DFT results

- ZrMo4 (space group I4/m), (100) surface, 3.6 Å film: r2SCAN+rVV10 surface energy 3.0 J/m2
- Co5Cu2Al7 (space group P4/mmm): GGA-PBEsol density of states within about 0.4 eV of the Fermi level 0.421 states/eV per atom, shear modulus (Hill average) 102.7 GPa, Young's modulus (Hill average) 257.0 GPa, elastic constant C11 282.4 GPa, elastic constant C12 119.4 GPa, elastic constant C13 128.5 GPa
- RbKOsO2F4 (space group Cm): HSE06 calculated band gap 3.2 eV
- Ni2Ge (space group P63/mmc), Mn substituting for Ni (11-fold site), 1 in 24: HSE06 density of states within about 0.4 eV of the Fermi level 0.375 states/eV per atom, spin polarisation near the Fermi level 1.28 %, net spin moment of the cell 4.161 μB, largest spin moment on one atom 3.954 μB
- HC2N3 (space group Cmc21): DSH calculated widest gap near the Fermi level 7.143 eV, calculated gap between filled and empty levels 7.143 eV
- Hf2Co3Al (space group P6_3/mmc): r²SCAN bulk modulus 185 GPa
- ordered Mg0.25Cd0.25Zn0.5Te (space group Pm), As_Te (next to 1 Cd, 2 Mg and 1 Zn), x_As = 6.25%: DSH largest spin moment on one atom 0.164 μB
- Sc3PTe (space group P2_1/m), (010) facet, 3.9 Å slab: GGA-PBEsol surface energy 1.2 J/m2
- TiTa (space group P4/mmm), Ti_Ta^{0} (8-fold site), supercell size: 32 atoms: HISS density of states within about 0.4 eV of the Fermi level 1.206 states/eV per atom
- Fr2AgF6 (space group Fm-3m), Hg substituting for Ag, 1 in 4: r2SCAN+rVV10 (remark: doubtful: a missing or small moment may come from starting with too little spin, or none) density of states within about 0.4 eV of the Fermi level 0.599 states/eV per atom
- LaPdIn2 (space group Cmcm), (001) facet, 18.7 Å slab: GGA-PBEsol density of states within about 0.2 eV of the Fermi level 0.611 states/eV per atom
- Ta8Pt (space group I4/mmm): EAM (force field) bulk modulus 191 GPa
- Y2Tl2SSe3 (space group P3m1), neutral Y vacancy (next to 6 Se), 32-atom cell: r²SCAN (remark: doubtful) net spin moment of the cell 0.005 μB, largest spin moment on one atom 0.000 μB
- Cs2InBr4Cl (space group I4mm): TPSS (remark: doubtful: it includes the strain energy of another functional's geometry) formation energy -1.5 eV/atom
- Nb5W2Mo5 (space group C2/m), vanadium atom occupying a niobium lattice site (next to 6 Mo, 6 Nb and 2 W), 1 in every 15 substituted: GGA-PBEsol substitution energy 0.1 eV
- Rh3Pt (space group P63/mmc): LDA density of states within about 0.2 eV of the Fermi level 1.880 states/eV per atom